Simulation summary

Crystal, Symmetry, Functional, Average volume per atom [Å^3/atom]
Pb₂ZnO₂Cl₂, "C2/m, #12", rev-vdW-DF2, 20